Simulation summary

r²SCAN gives Al interstitial in a-TiN (relaxed from the largest voids, mean over sites) (remark: this method missed its lab check; a learned potential made the glass; the glass settled further at some sites; other atoms move most in some hops; some hops don't start from their lowest state; single hops understate the barrier to diffusion) an activation energy of the lowest-barrier elementary jump of 1.62 eV and a dissolution energy at the saddle point of the lowest-barrier hop, relative to bulk Al of 2.13 eV.

PBEsol on r²SCAN geometries predicts that Hf interstitial in a-TaN (relaxed from the largest voids, mean over sites) (remark: the same calculation in r2SCAN missed its lab check; a learned potential made the glass; single hops understate the barrier to diffusion) has an activation energy of the lowest-barrier elementary jump of 2.30 eV and a dissolution energy at the saddle point of the lowest-barrier hop, relative to bulk Hf of 0.96 eV.

PBEsol on r²SCAN geometries gives La interstitial in a-Ru50Ta50 (relaxed from the largest voids, mean over sites) (remark: the same calculation in r2SCAN missed its lab check; a learned potential made the glass; other atoms move most in some hops; single hops understate the barrier to diffusion) an activation energy of the lowest-barrier elementary jump of 1.87 eV.

RPBE on r²SCAN geometries predicts that an extra Pd atom in amorphous TaN (relaxed from the largest voids, mean over sites) (remark: the same calculation in r2SCAN missed its lab check; a learned potential made the glass; the glass settled further at some sites; single hops understate the barrier to diffusion) has an activation energy of the lowest-barrier elementary jump of 1.83 eV and a dissolution energy at the saddle point of the lowest-barrier hop, relative to bulk Pd of 2.42 eV.

r²SCAN predicts that an extra Na atom in amorphous Ru37Ta37N26 (relaxed from the largest voids, mean over sites) (remark: this method missed its lab check; a learned potential made the glass; single hops understate the barrier to diffusion) has an activation energy of the lowest-barrier elementary jump of 2.30 eV and a dissolution energy at the saddle point of the lowest-barrier hop, relative to bulk Na of 3.71 eV.

RPBE on r²SCAN geometries gives Rh interstitial in a-WSi2 (relaxed from the largest voids, mean over sites) (remark: the same calculation in r2SCAN missed its lab check; a learned potential made the glass; a lower path may be missing; other atoms move most in some hops; single hops understate the barrier to diffusion) an activation energy of the lowest-barrier elementary jump of 1.20 eV and a dissolution energy at the saddle point of the lowest-barrier hop, relative to bulk Rh of -0.65 eV.

r²SCAN gives an extra Cu atom in amorphous NbN (relaxed from the largest voids, mean over sites) (remark: this method missed its lab check; a learned potential made the glass; the glass settled further at some sites; single hops understate the barrier to diffusion) an activation energy of the lowest-barrier elementary jump of 2.25 eV and a dissolution energy at the saddle point of the lowest-barrier hop, relative to bulk Cu of 2.81 eV.

RPBE on r²SCAN geometries predicts that Cu interstitial in a-Ta50N32O18 (relaxed from the largest voids, mean over sites) (remark: the same calculation in r2SCAN missed its lab check; a learned potential made the glass; the glass settled further at some sites; single hops understate the barrier to diffusion) has an activation energy of the lowest-barrier elementary jump of 0.75 eV and a dissolution energy at the saddle point of the lowest-barrier hop, relative to bulk Cu of 2.04 eV.

PBEsol on r²SCAN geometries gives Si interstitial in a-Ti42Si8N50 (relaxed from the largest voids, mean over sites) (remark: the same calculation in r2SCAN missed its lab check; a learned potential made the glass; other atoms move most in some hops; the glass settled further at some sites; single hops understate the barrier to diffusion) an activation energy of the lowest-barrier elementary jump of 0.87 eV and a dissolution energy at the saddle point of the lowest-barrier hop, relative to bulk Si of 1.03 eV.

PBEsol on r²SCAN geometries gives an extra Rh atom in amorphous WN (relaxed from the largest voids, mean over sites) (remark: the same calculation in r2SCAN missed its lab check; a learned potential made the glass; the glass settled further at some sites; single hops understate the barrier to diffusion) an activation energy of the lowest-barrier elementary jump of 1.39 eV and a dissolution energy at the saddle point of the lowest-barrier hop, relative to bulk Rh of 1.67 eV.

r²SCAN predicts that an extra Mg atom in amorphous Ru50Ta50 (relaxed from the largest voids, mean over sites) (remark: this method missed its lab check; a learned potential made the glass; other atoms move most in some hops; single hops understate the barrier to diffusion) has an activation energy of the lowest-barrier elementary jump of 1.66 eV.

r²SCAN predicts that Mo interstitial in a-Ir45Ta55 (relaxed from the largest voids, mean over sites) (remark: this method missed its lab check; a learned potential made the glass; single hops understate the barrier to diffusion) has an activation energy of the lowest-barrier elementary jump of 1.57 eV.

r²SCAN predicts that Cu interstitial in a-Ni55W45 (relaxed from the largest voids, mean over sites) (remark: this method missed its lab check; a learned potential made the glass; single hops understate the barrier to diffusion) has an activation energy of the lowest-barrier elementary jump of 1.79 eV.

PBEsol on r²SCAN geometries predicts that Si interstitial in a-TiN (relaxed from the largest voids, mean over sites) (remark: the same calculation in r2SCAN missed its lab check; a learned potential made the glass; the glass settled further at some sites; single hops understate the barrier to diffusion) has an activation energy of the lowest-barrier elementary jump of 1.98 eV and a dissolution energy at the saddle point of the lowest-barrier hop, relative to bulk Si of 2.04 eV.

RPBE on r²SCAN geometries predicts that Ir interstitial in a-Ru37Ta37N26 (relaxed from the largest voids, mean over sites) (remark: the same calculation in r2SCAN missed its lab check; a learned potential made the glass; single hops understate the barrier to diffusion) has an activation energy of the lowest-barrier elementary jump of 1.49 eV and a dissolution energy at the saddle point of the lowest-barrier hop, relative to bulk Ir of 2.49 eV.

RPBE on r²SCAN geometries gives Mo interstitial in a-Ti38B25N37 (relaxed from the largest voids, mean over sites) (remark: the same calculation in r2SCAN missed its lab check; a learned potential made the glass; the glass settled further at some sites; single hops understate the barrier to diffusion) an activation energy of the lowest-barrier elementary jump of 2.15 eV and a dissolution energy at the saddle point of the lowest-barrier hop, relative to bulk Mo of 2.61 eV.

PBEsol on r²SCAN geometries gives Ag interstitial in a-TiSi (relaxed from the largest voids, mean over sites) (remark: the same calculation in r2SCAN missed its lab check; a learned potential made the glass; other atoms move most in some hops; single hops understate the barrier to diffusion) an activation energy of the lowest-barrier elementary jump of 0.99 eV and a dissolution energy at the saddle point of the lowest-barrier hop, relative to bulk Ag of 2.07 eV.

r²SCAN predicts that Rh interstitial in a-W39Si23N38 (relaxed from the largest voids, mean over sites) (remark: this method missed its lab check; a learned potential made the glass; the glass settled further at some sites; single hops understate the barrier to diffusion) has an activation energy of the lowest-barrier elementary jump of 1.52 eV and a dissolution energy at the saddle point of the lowest-barrier hop, relative to bulk Rh of 1.28 eV.

PBEsol on r²SCAN geometries predicts that an extra Ru atom in amorphous W2N (relaxed from the largest voids, mean over sites) (remark: the same calculation in r2SCAN missed its lab check; a learned potential made the glass; a lower path may be missing; single hops understate the barrier to diffusion) has an activation energy of the lowest-barrier elementary jump of 1.72 eV and a dissolution energy at the saddle point of the lowest-barrier hop, relative to bulk Ru of 1.99 eV.

RPBE on r²SCAN geometries predicts that Pt interstitial in a-WN (relaxed from the largest voids, mean over sites) (remark: the same calculation in r2SCAN missed its lab check; a learned potential made the glass; some hops don't start from their lowest state; the glass settled further at some sites; other atoms move most in some hops; single hops understate the barrier to diffusion) has an activation energy of the lowest-barrier elementary jump of 1.61 eV and a dissolution energy at the saddle point of the lowest-barrier hop, relative to bulk Pt of 2.53 eV.

PBEsol on r²SCAN geometries predicts that Rh interstitial in a-Ru50Ta50 (relaxed from the largest voids, mean over sites) (remark: the same calculation in r2SCAN missed its lab check; a learned potential made the glass; other atoms move most in some hops; single hops understate the barrier to diffusion) has an activation energy of the lowest-barrier elementary jump of 1.03 eV.

PBEsol on r²SCAN geometries predicts that an extra Nb atom in amorphous TaN (relaxed from the largest voids, mean over sites) (remark: the same calculation in r2SCAN missed its lab check; a learned potential made the glass; other atoms move most in some hops; single hops understate the barrier to diffusion) has an activation energy of the lowest-barrier elementary jump of 2.28 eV and a dissolution energy at the saddle point of the lowest-barrier hop, relative to bulk Nb of 2.09 eV.

PBEsol on r²SCAN geometries predicts that Zn interstitial in a-TaC (relaxed from the largest voids, mean over sites) (remark: the same calculation in r2SCAN missed its lab check; a learned potential made the glass; the glass settled further at some sites; other atoms move most in some hops; single hops understate the barrier to diffusion) has an activation energy of the lowest-barrier elementary jump of 1.75 eV and a dissolution energy at the saddle point of the lowest-barrier hop, relative to bulk Zn of 1.69 eV.

PBEsol on r²SCAN geometries predicts that Au interstitial in a-W2C (relaxed from the largest voids, mean over sites) (remark: the same calculation in r2SCAN missed its lab check; a learned potential made the glass; the glass settled further at some sites; single hops understate the barrier to diffusion) has an activation energy of the lowest-barrier elementary jump of 2.19 eV and a dissolution energy at the saddle point of the lowest-barrier hop, relative to bulk Au of 4.13 eV.